1. a free-standing (101) film of 6 cation layers cut from anatase (I41/amd) TiO2, 2×1 cell, bare, doped with 2 Gd for Ti and 1 O vacancy per 39 Å² cell, dopants in the outermost cation layer: one-shot HSE06 on r2SCAN+rVV10 orbitals and geometries (remark: the same calculation in r2SCAN+rVV10 missed its lab check) segregation energy referenced to dopants in the middle of the film (negative when segregation is favored) -0.353 eV per Gd